## ruthenium–rhenium neutral-atom pair in isolation, ΔE = E_pair − ΣE_atom, lowest electronic state identified
scalar-relativistic LDA results
remark: not checked against measurements; lacks spin-orbit coupling, which matters here
interatomic potential energy U(r) at r = 1.1 Å: 131.6 eV
interatomic potential energy U(r) at r = 1.2 Å: 76.19 eV
interatomic potential energy U(r) at r = 1.3 Å: 42.26 eV
interatomic potential energy U(r) at r = 1.4 Å: 21.55 eV
interatomic potential energy U(r) at r = 1.5 Å: 9.066 eV
interatomic potential energy U(r) at r = 1.6 Å: 1.722 eV

## an isolated pair of neutral Li and F atoms, lowest electronic state found, relative to the separate atoms
scalar-relativistic Hartree-Fock results
remark: not checked against measurements
interatomic potential energy U(r) at r = 0.05 Å: 5700.4 eV
interatomic potential energy U(r) at r = 0.07 Å: 3669.2 eV
interatomic potential energy U(r) at r = 0.1 Å: 2225.1 eV
interatomic potential energy U(r) at r = 0.125 Å: 1585.0 eV
interatomic potential energy U(r) at r = 0.15 Å: 1174.6 eV
interatomic potential energy U(r) at r = 0.2 Å: 692.4 eV

## argon–thallium neutral-atom pair in isolation, ΔE = E_pair − ΣE_atom, lowest electronic state identified
scalar-relativistic PBE0 results
remark: not checked against measurements; lacks spin-orbit coupling, which matters here
interatomic potential energy U(r) at r = 1 Å: 172.4 eV
interatomic potential energy U(r) at r = 1.1 Å: 115.6 eV
interatomic potential energy U(r) at r = 1.2 Å: 78.90 eV
interatomic potential energy U(r) at r = 1.3 Å: 54.42 eV
interatomic potential energy U(r) at r = 1.4 Å: 37.80 eV
interatomic potential energy U(r) at r = 1.5 Å: 26.40 eV

## calcium–hafnium neutral-atom pair in isolation, ΔE = E_pair − ΣE_atom, lowest electronic state identified
scalar-relativistic MP2 results
remark: not checked against measurements
interatomic potential energy U(r) at r = 0.45 Å: 2627.6 eV
interatomic potential energy U(r) at r = 0.5 Å: 1873.2 eV
interatomic potential energy U(r) at r = 0.6 Å: 1024.1 eV
interatomic potential energy U(r) at r = 0.7 Å: 598.5 eV
interatomic potential energy U(r) at r = 0.8 Å: 358.0 eV
interatomic potential energy U(r) at r = 0.9 Å: 219.2 eV